## Pb3ZrO8 (C222)
DFT-r2SCAN results
average nearest-neighbor distance around Zr (CN = 6): 2.105 Å